Calculations on interstitial Ir in monoclinic HfO2 (P21/c) (charge 0, spin 1/2, about C1 symmetry, nucleus: Hf with 7 O at 2.09 to 2.27 Å and 1 Ir at 2.55 Å, 2.55 Å from the atom with the most spin) with r²SCAN on HSE06 geometries (remark: this charge is never the stable one) yield a spin-up minus spin-down electron count in the atom's Voronoi cell of 0.067 electrons.

With r²SCAN on HSE06 geometries, we obtain for a substitutional Mg impurity at the Si site adjacent to O in an interstitial position in 4H-silicon carbide (4H polytype, charge -1, spin 1/2, on the quasi-cubic site of Si, about Cs symmetry, nucleus: Si with 1 O at 1.63 Å and 3 C at 1.84 to 1.85 Å, 2.63 Å from the atom with the most spin) a spin-up minus spin-down electron count in the atom's Voronoi cell of 0.015 electrons.

With r²SCAN on HSE06 geometries, we obtain for a substitutional C impurity at the O site adjacent to a substitutional Nb impurity at the Zr site in baddeleyite (zirconia) (charge 0, spin 1/2, on the O site with 4 Zr at a mean 2.21 Å, about C1 symmetry, nucleus: C with 1 Nb at 2.01 Å and 3 Zr at 2.27 to 2.38 Å, part of the defect and with the most spin) (remark: this charge is never the stable one) a spin-up minus spin-down electron count in the atom's Voronoi cell of 0.681 electrons.

With HSE, we obtain for a substitutional Ag impurity at the Si site in zinc-blende Si₀.₅Ge₀.₅ (F4̄3m) (an ordered alloy, charge -1, spin 1, about C3v symmetry, nucleus: Ge with 4 Si at 2.40 to 2.41 Å, 6.05 Å from the atom with the most spin, mean of 6 alike) (remark: the ground state is unsure) a spin-up minus spin-down electron count in the atom's Voronoi cell of 0.032 electrons, a s-orbital spin population in the atom's PAW sphere of 0.003 electrons, a p contribution to the site's PAW-sphere spin magnetisation of 0.018 electrons and a Nd↑ − Nd↓ in the atom's PAW sphere of 0.001 electrons.

With HSE, we obtain for a substitutional S impurity at the N site adjacent to a substitutional Zr impurity at the Al site in wurtzite aluminum nitride (P6₃mc) (charge 0, spin 1, about C3v symmetry, nucleus: Al with 4 N at 1.83 to 1.91 Å, 3.2 Å from the atom with the most spin, mean of 6 alike) a spin-up minus spin-down electron count in the atom's Voronoi cell of 0.023 electrons, a s-orbital spin population in the atom's PAW sphere of 0.001 electrons, a p contribution to the site's PAW-sphere spin magnetisation of 0.003 electrons and a Nd↑ − Nd↓ in the atom's PAW sphere of 0.002 electrons.

With HSE, we obtain for Te on Si's site next to Zn on Si's site in diamond cubic Si (Fd-3m) (charge +1, spin 1/2, about Cs symmetry, nucleus: Si with 3 Si at 2.32 to 2.36 Å and 1 Zn at 2.39 Å, with the most spin, mean of 2 alike) (remark: probably depends on the cell's size) a spin-up minus spin-down electron count in the atom's Voronoi cell of 0.145 electrons, a s-orbital spin population in the atom's PAW sphere of 0.006 electrons, a p contribution to the site's PAW-sphere spin magnetisation of 0.062 electrons and a Nd↑ − Nd↓ in the atom's PAW sphere of 0.002 electrons.

Calculations on a substitutional Ti impurity at the Hf site in hafnon (hafnium silicate) (charge -2, spin 1, about Cs symmetry, nucleus: Si with 4 O at 1.60 to 1.63 Å, 3.53 Å from the atom with the most spin) with r²SCAN on HSE06 geometries yield a spin-up minus spin-down electron count in the atom's Voronoi cell of 0.006 electrons.

Calculations on a substitutional C impurity at the O site adjacent to a substitutional La impurity at the Al site in sapphire (alumina) (charge +1, spin 1/2, about C1 symmetry, nucleus: Al with 4 O at 1.75 to 2.14 Å and 1 C at 1.94 Å, 1.94 Å from the atom with the most spin) with r²SCAN on HSE06 geometries (remark: this charge is never the stable one) yield a spin-up minus spin-down electron count in the atom's Voronoi cell of 0.030 electrons.

With DD-PBE0 on HSE06 geometries, we obtain for a substitutional La impurity at the Zr site adjacent to a substitutional Ti impurity at the Hf site in ordered Hf₀.₅Zr₀.₅O₂ (Pc) (polar orthorhombic phase, Hf and Zr in alternate (001) planes, charge 0, spin 1/2, about C1 symmetry, nucleus: Hf with 7 O at 2.01 to 2.32 Å, 2.14 Å from the atom with the most spin) (remark: a lower, rearranged state exists) a spin-up minus spin-down electron count in the atom's Voronoi cell of 0.000 electrons.

Calculations on a substitutional Hf impurity at the La site adjacent to H in an interstitial position in hexagonal lanthanum oxide (P3̄m1) (charge -1, spin 1/2, about Cs symmetry, nucleus: La with 7 O at 2.34 to 2.76 Å, 3.75 Å from the atom with the most spin) with HSE (remark: a lower, rearranged state exists; the cell is far too small for this state) yield a spin-up minus spin-down electron count in the atom's Voronoi cell of 0.086 electrons, a s-orbital spin population in the atom's PAW sphere of 0.001 electrons, a p contribution to the site's PAW-sphere spin magnetisation of 0.003 electrons, a Nd↑ − Nd↓ in the atom's PAW sphere of 0.036 electrons and a Nf↑ − Nf↓ in the atom's PAW sphere of 0.008 electrons.